Crystal	Space group	Case	Theory	Remark	Result	observed
Na2CuF4	P2_1/c	+1.5% biaxial strain parallel to (100)	DFT-PBE	-	magnetic moment 0.14 μ_B/atom	-
O3-NaCoO2	R-3m	at 20 GPa	revPBE	-	harmonic mean of the directional hole effective masses 3.632 m_e	-
Pb7S5Te2	C2/m	-	PET-OMat-S (machine-learned potential)	-	min. optical phonon freq. at Γ (imag. as negative) -32.48 cm^-1	-
BaRuO3	Imma	on the lattice of SrRuO3	DFT (LDA)	-	density of states within about 0.4 eV of the Fermi energy 0.741 states/eV per atom; spin polarization near E_F 1.42 %; maximum spin magnetic moment on a single atom 0.661 μ_B	-
Au7Cu3	C2	-1.5% biaxial strain parallel to (100)	EAM (force field)	-	strain energy 3.164 meV per atom; mean in-plane stress (negative in compression) -2.301 GPa	-
HfZr5Au2Ag	Fmm2	+1.5% biaxial strain parallel to (001)	DFT-r2SCAN	-	unit-cell edge length a 4.700 Å; b lattice parameter 14.07 Å; lattice constant c 11.55 Å; mass per unit volume 9.882 g cm⁻³; mean NN distance 2.957 Å; smallest first-neighbour distance of silver 2.963 Å	-
Ga3AlN4	Cm	-	GFN1-xTB (tight binding)	-	volume per atom 12.8 Å3/atom	-
rock-salt BaSe	Fm-3m	-	DFT-PBEsol	-	E_form -2.07 eV per atom	formation enthalpy = -89 kcal/mol (298.15 K)
InAlN2	P3m1	+1.5% biaxial strain parallel to (0001)	DFT-PBEsol	-	harmonic mean of the directional hole effective masses 0.401 m_e; strain energy 5.384 meV per atom; mean in-plane stress (negative in compression) 4.332 GPa	-
α-Fe2O3	-	in the ferromagnetic phase	DFT (LDA)	-	magnetic moment 1.37 μ_B/atom	Fe2O3 (α (hematite), R-3c): saturation moment per atom = 0.002 μB (in a saturating field, along perpendicular to [111], weak ferromagnetic moment of canted antiferromagnet)
GeSi3	C2	-4.5% equibiaxial strain in (001), other strain components zero	GFN1-xTB (tight binding)	-	strain energy 58.18 meV per atom; mean in-plane stress (negative in compression) -9.648 GPa	-
TiNbVN3	P-6m2	P-6m2 order with 0% unlike pairs	DFT-PBE	-	E_form -1.21 eV per atom	-
Sn2Si3Ge5	R3m	-2.25% equibiaxial strain in (11-20), other strain components zero	DFT-PBE	-	mean NN distance 2.444 Å; smallest first-neighbour distance of silicon 2.372 Å; maximum first-shell bond length around silicon 2.470 Å	-
PdPtSi2	Pmc2_1	-	RPBE	doubtful: it includes the strain energy of another functional's geometry	E_form -0.56 eV per atom	-
InScN2	Cm	with the lattice vectors of InGaN2	DFT-PBEsol	-	shear modulus (VRH average) 29.57 GPa; E_Hill 84.66 GPa	-
Sr2HfTiO6	P4/mmm	+1% uniaxial strain along [100]	PBE+U	doubtful	harmonic mean of the directional hole effective masses 1.238 m_e	-
NdCr4Al8	I4/mmm	-	DFT-PBE	-	E_form -0.19 eV per atom	-
CoNiAl	Cm	+2% biaxial strain parallel to (001)	DFT-PBE	-	volume per atom 11.9 Å3/atom	-
Mg4SSe2Te	Amm2	-	DFT (LDA)	-	E_form -1.18 eV per atom	-
Ti2CSn MAX phase	-	-	DFT-PBE	-	volume per atom 15.1 Å3/atom	-
SnGe	F-43m	-	DFT-PBEsol	-	E_form 0.03 eV per atom	-
Mn6SSe4Te	P3m1	-	DFT-PBEsol	-	magnetic moment 2.41 μ_B/atom	-
In5Al2N7	C2	-	PBE+D3(BJ)	-	calculated smallest valence-to-conduction band gap at the same k-point 0.588 eV	-
4H-SiC	-	P63mc (form 1) before relaxation	PET-MAD-S 1.6 (machine-learned potential)	-	E_form -0.34 eV per atom	formation enthalpy = -66.6 kJ/mol (4H)